PBE predicts that triclinic ZrSnGe2O8 (space group #2) (remark: doubtful: the cell and its end members may not have kept one structure) has a ΔE_mix vs. P21/c SnGeO4 and P21/c ZrGeO4 of -3.433 meV per atom.
PBEsol predicts that trigonal SnSi2Ge3(11-20) (space group #156) (8.1 Å thick hydrogen-passivated film) has a calculated band gap of 1.09 eV.